{"formula": "Ti3MoGa2(110) surface", "sg": "P4/mmm", "case": "6.8 Å film", "xc": "HSE06", "density of states within about 0.2 eV of the Fermi level [states/eV per atom]": 0.719}